DFT results

K2Ca2AsP (space group No. 115)
functional: PBEsol+SOC
remark: doubtful
m_h* (harmonic average over directions): 1.302 m_e

Tl4As3Bi (space group No. 215)
functional: PET-OMAD-S (machine-learned potential)
minimum optical phonon frequency ω_min at the Γ point (imaginary modes negative): 22.97 cm^-1

YRhIn2 (space group Cmcm), +1.6% biaxial strain in the (100) plane
functional: v2-sregTM
density of states within about 0.2 eV of the Fermi energy: 0.594 states/eV per atom

Ba2Sn3O8 (space group C2/m), +1.5% biaxial strain in the (001) plane, other dimensions held
functional: SevenNet-l3i5 (machine-learned potential)
remark: without LO-TO splitting
top zone-centre optical mode: 566 cm^-1

B1 zinc oxide, +0.5% [001] uniaxial strain
functional: TPSS
strain energy: 0.049 meV per atom
tension-positive uniaxial stress: 0.807 GPa

Al3Ge (space group No. 225)
functional: DFT (LDA)
remark: doubtful: the k-mesh, or the interpolation on it, may be too coarse
density of states within about 0.2 eV of the Fermi energy: 0.377 states/eV per atom
average Fermi velocity: 12.53 10⁵ m/s

PtAl4Si (space group No. 166)
functional: OFR2
density of states within about 0.2 eV of the Fermi energy: 0.303 states/eV per atom

CaZrHf2O7 (space group C2), +2% biaxial strain in the (001) plane, other dimensions held
functional: DFT-r2SCAN
remark: without LO-TO splitting
top zone-centre optical mode: 813 cm^-1

Ti2Mg (space group No. 139)
functional: MS0
E_f: 0.0 eV/atom

TaNiAl (space group No. 187)
functional: DFT-PBEsol
bulk modulus: 187 GPa

SnSi9 (space group No. 82)
functional: DFT-PBEsol
S-wave velocity of the polycrystalline material: 4.389 km s⁻¹
Debye temperature from elastic wave velocities: 523.1 K

HfTa2C3 (space group No. 164)
functional: DFT-PBEsol
arithmetic mean of the Voigt and Reuss shear moduli: 78.03 GPa
isotropic Young's modulus in the Voigt–Reuss–Hill (VRH) scheme: 211.4 GPa
polycrystalline Poisson's ratio ν (Hill average): 0.355

Ba2Au2Sn (space group Immm), +3% biaxial strain in the (100) plane, other dimensions held
functional: DFT-PBEsol
density of states within about 0.2 eV of the Fermi energy: 0.368 states/eV per atom
strain energy: 15.14 meV per atom
mean in-plane stress (negative in compression): 2.588 GPa

Ga3InN3As (space group P3m1)
functional: BLYP
V/N: 17 Å³ per atom

NaBaSb (space group No. 216)
functional: MS2
E_f: -0.8 eV/atom

MgHg3S2Te2 (space group No. 6), biaxially strained by +0.8% in the (001) plane
functional: DFT-PBEsol
minimum optical phonon frequency ω_min at the Γ point (imaginary modes negative): 15.94 cm^-1

barium pyroarsenate (space group No. 74)
functional: DFT-PBEsol
minimum optical phonon frequency ω_min at the Γ point (imaginary modes negative): -116.5 cm^-1

Ba3GeO (space group No. 221)
functional: AM05
Γ-point frequency of the computational cell's topmost phonon branch: 306.4 cm^-1

ScTa5 (space group Cmmm)
functional: DFT-r2SCAN
minimum optical phonon frequency ω_min at the Γ point (imaginary modes negative): 64.58 cm^-1

B4PAsSb2 (space group No. 160)
functional: HISS
calculated E_g^dir: 2.091 eV

Zr3Se4TeS (space group No. 8)
functional: r2SCAN+rVV10
V/N: 26 Å³ per atom

PtCu3 (space group No. 221), (001) biaxial strain, ε_∥ = +2.4%, ε_⊥ = 0
functional: DFT-PBEsol
remark: without LO-TO splitting
top zone-centre optical mode: 216 cm^-1

V6B3C (space group No. 38)
functional: MS-B86bl
E_f: -0.7 eV/atom

tin telluride (space group No. 166), biaxially strained by -0.75% in the (0001) plane
functional: r2SCAN+rVV10
calculated band-gap energy: 0.0 eV
observed: unstrained SnTe (rock salt): band gap 0.18 eV (300 K, direct)